DFT results

At the LDA level, Cs₂NaSbBr₆ [No. 225] shows a volume of 33.5 Å³ per atom.
According to WC, BaHfN2 [P4/nmm] has a volume of 17.7 Å³ per atom.
At the r2SCAN level, BaMgPdZn intermetallic [No. 8] shows a volume of 26.5 Å³ per atom.
According to r2SCAN+SOC, BiSbGeO5 [Cm] (+0.8% uniaxial strain along [001]) has a volume of 14.7 Å³ per atom.